DFT results

| formula | space group | method | result |
|---|---|---|---|
| tetragonal Rh2TaGa | I4/mmm | r2SCAN meta-GGA | imaginary dielectric function ε2 (interband only) at 3 eV 23; imaginary dielectric function ε2 (interband only) at 5 eV 16 |
| orthorhombic SrMgAl2 | Cmcm | r2SCAN meta-GGA | imaginary dielectric function ε2 (interband only) at 0.5 eV 58; imaginary dielectric function ε2 (interband only) at 0.75 eV 35; imaginary dielectric function ε2 (interband only) at 1 eV 38; imaginary dielectric function ε2 (interband only) at 1.25 eV 37; imaginary dielectric function ε2 (interband only) at 1.5 eV 32; imaginary dielectric function ε2 (interband only) at 2 eV 21 |